Computed values

BaTi2O4 (Cm, #8) / r²SCAN+U (remark: the magnetic order is undecided) / net magnetic moment: 0.02 μB per atom
HfAlC (Pmma, #51) / DFT-PBEsol / net magnetic moment: 0.00 μB per atom
NbPO5 (P4_2/m, #84) / DFT-r2SCAN / net magnetic moment: 0.00 μB per atom
C14H6N6Se (P-1, #2) / r²SCAN+D4 / net magnetic moment: 0.00 μB per atom